Computed values

ZnSnP14 (space group Pnma), holes
functional: HSE06
Seebeck coefficient at 300 K (doping 1e+18 per cm³): 613 μV/K
Seebeck coefficient at 300 K (doping 1e+19 per cm³): 416 μV/K
Seebeck coefficient at 300 K (doping 1e+20 per cm³): 227 μV/K
Seebeck coefficient at 300 K (doping 1e+21 per cm³): 68 μV/K

AuGaSe2 (space group P4_2/m), at T = 300 K
functional: r2SCAN+rVV10
median free path (heat carriers): 17 nm
median speed (heat carriers): 1.3 km/s
median lifetime (heat carriers): 18 ps

TaNiGa (space group F-43m)
functional: r²SCAN
electronic permittivity: 24.2
ionic permittivity: 6.43
refractive index: 4.92
birefringence: 0.000
reflectance below the gap: 0.439
electronic polarisability: 9.78 Å³ per formula unit

LaCuW2O8 (space group P-1), electrons as charge carriers
functional: r2SCAN+SOC
Seebeck coefficient at 600 K (doping 1e+18 per cm³): -708 μV/K
Seebeck coefficient at 600 K (doping 1e+19 per cm³): -510 μV/K
Seebeck coefficient at 600 K (doping 1e+20 per cm³): -313 μV/K
Seebeck coefficient at 600 K (doping 1e+21 per cm³): -127 μV/K

NiAs-type CrSe
functional: r²SCAN
rms displacement along one axis at 298 K (Cr): 0.101 Å
rms displacement along one axis at 298 K (Se): 0.096 Å

Ni3TeO6 (space group R3)
functional: r2SCAN+U
isochoric specific heat at 298 K: 0.468 J/(g K)

CsCl-type PrMg
functional: r²SCAN
resistivity rise at 300 K: 0.35 % per K
resistivity at 77 K: 12 μΩ cm
resistivity of 8nm wire along best of three axes at 300 K: 68 μΩ cm
current weighted mean free path at 300 K: 3.1 nm
Drude lifetime at 300 K: 6.9 fs
electronic thermal conductivity by Wiedemann Franz at 300 K: 13 W/(m K)

Cu3P11 (space group Cm)
functional: r²SCAN
mean longitudinal polar phonon: 29 meV